ZnO (P63mc) at a doping level of 1.2×10²¹ cm⁻³ (2.78% substitution of Zn by Bi), periodic array of neutral dopants, at the undoped r2SCAN lattice, no spin-orbit coupling by r2SCAN (remark: the same calculation in HSE06 missed its lab check) => calculated E_g(doped) − E_g(undoped), taken between host-like band edges 0.360 eV
InGaZnO4 (R3m) with Tl on 11.1% of the Zn sites (1.4×10²¹ cm⁻³), crystal with Ga and Zn in separate layers, periodic array of neutral dopants, at the undoped r2SCAN lattice, no spin-orbit coupling by LAK on r²SCAN geometries (remark: the same calculation in HSE06 missed its lab check) => calculated E_g(doped) − E_g(undoped), taken between host-like band edges -0.212 eV
cubic ZnS (F-43m) with I on 3.12% of the S sites (8.0×10²⁰ cm⁻³), periodic array of neutral dopants, at the undoped r2SCAN lattice, no spin-orbit coupling by r2SCAN (remark: the same calculation in HSE06 missed its lab check) => calculated E_g(doped) − E_g(undoped), taken between host-like band edges -0.012 eV
rutile GeO2 (P42/mnm) with Hf on 2.08% of the Ge sites (7.5×10²⁰ cm⁻³), periodic array of neutral dopants, at the undoped r2SCAN lattice, no spin-orbit coupling by LAK on r²SCAN geometries (remark: the same calculation in HSE06 missed its lab check) => calculated E_g(doped) − E_g(undoped), taken between host-like band edges 0.109 eV
anatase TiO2 (I41/amd) with Ge on 6.25% of the Ti sites (1.8×10²¹ cm⁻³), periodic array of neutral dopants, at the undoped r2SCAN lattice, no spin-orbit coupling by HSE06 on r²SCAN geometries (remark: this method missed its lab check) => calculated E_g(doped) − E_g(undoped), taken between host-like band edges 0.069 eV
Al-site-doped AlAs (F-43m) with 6.8×10²⁰ Mg atoms per cm³ (3.12% of that sublattice), periodic array of neutral dopants, at the undoped r2SCAN lattice, no spin-orbit coupling by LAK on r²SCAN geometries (remark: the same calculation in HSE06 missed its lab check) => calculated E_g(doped) − E_g(undoped), taken between host-like band edges -0.031 eV
Ti-substituted 2H-WS₂ (P63/mmc, 4.17% of W replaced, N_Ti = 7.7×10²⁰ cm⁻³), bulk layered crystal, periodic array of neutral dopants, at the undoped r2SCAN+rVV10 lattice, no spin-orbit coupling by TASK on r²SCAN+rVV10 geometries (remark: not checked against measurements; its carriers just fill a band of the ordered array, and might be free in a random alloy) => calculated E_g(doped) − E_g(undoped), taken between host-like band edges -0.126 eV
2H-WSe2 (P63/mmc) with Cl on 6.25% of the Se sites (2.0×10²¹ cm⁻³), bulk layered crystal, periodic array of neutral dopants, at the undoped r2SCAN+rVV10 lattice, no spin-orbit coupling by LAK on r²SCAN+rVV10 geometries (remark: the same calculation in HSE06 missed its lab check) => calculated E_g(doped) − E_g(undoped), taken between host-like band edges -0.003 eV
AlAs (F-43m) with Sn on 3.12% of the Al sites (6.8×10²⁰ cm⁻³), periodic array of neutral dopants, at the undoped r2SCAN lattice, no spin-orbit coupling by r2SCAN (remark: the same calculation in HSE06 missed its lab check; its carriers are neither clearly free nor bound) => calculated E_g(doped) − E_g(undoped), taken between host-like band edges -0.014 eV
In₂O₃ (cubic, Ia-3) with a substitutional I content of 9.5×10²⁰/cm³ (2.08% of O lattice sites), periodic array of neutral dopants, at the undoped r2SCAN lattice, no spin-orbit coupling by LAK on r²SCAN geometries (remark: the same calculation in HSE06 missed its lab check) => calculated E_g(doped) − E_g(undoped), taken between host-like band edges 0.082 eV
Te-substituted 2H-MoS₂ (P63/mmc, 1% of S replaced, N_Te = 3.7×10²⁰ cm⁻³), bulk layered crystal, periodic array of neutral dopants, at the undoped r2SCAN+rVV10 lattice, no spin-orbit coupling by TASK on r²SCAN+rVV10 geometries (remark: the same calculation in HSE06 missed its lab check; other states lie between the host-like edges; the band edge that is followed isn't the host's outermost in this method) => calculated E_g(doped) − E_g(undoped), taken between host-like band edges -0.019 eV
Si₃Ge (space group P-4m2) in which Bi replaces 3.12% of the Ge atoms (3.8×10²⁰ cm⁻³), ordered alloy, periodic array of neutral dopants, at the undoped r2SCAN lattice, no spin-orbit coupling by r2SCAN (remark: the same calculation in HSE06 missed its lab check) => calculated E_g(doped) − E_g(undoped), taken between host-like band edges -0.113 eV
SrTiO₃ in the cubic Pm-3m structure with 3.7% of the Ti atoms replaced by Nb (6.2×10²⁰ cm⁻³), periodic array of neutral dopants, at the undoped r2SCAN lattice, no spin-orbit coupling by LAK on r²SCAN geometries (remark: the same calculation in HSE06 missed its lab check; forms that distort the whole host were lower) => calculated E_g(doped) − E_g(undoped), taken between host-like band edges 0.051 eV
Ga-site-doped GaSb (F-43m) with 2.7×10²⁰ Si atoms per cm³ (1.56% of that sublattice), periodic array of neutral dopants, at the undoped r2SCAN+rVV10 lattice, no spin-orbit coupling by LAK on r²SCAN geometries (remark: the same calculation in HSE06 missed its lab check) => calculated E_g(doped) − E_g(undoped), taken between host-like band edges -0.090 eV
ZnO (P63mc) at a doping level of 2.6×10²¹ cm⁻³ (6.25% substitution of Zn by V), periodic array of neutral dopants, at the undoped r2SCAN lattice, no spin-orbit coupling by LAK on r²SCAN geometries (remark: the same calculation in HSE06 missed its lab check) => calculated E_g(doped) − E_g(undoped), taken between host-like band edges 0.046 eV
indium-doped Ga₂O₃ in the α (R-3c) phase (In on 3.12% of Ga sites, 1.3×10²¹ In atoms per cm³), periodic array of neutral dopants, at the undoped r2SCAN lattice, no spin-orbit coupling by TASK on r²SCAN geometries (remark: the same calculation in HSE06 missed its lab check) => calculated E_g(doped) − E_g(undoped), taken between host-like band edges 0.004 eV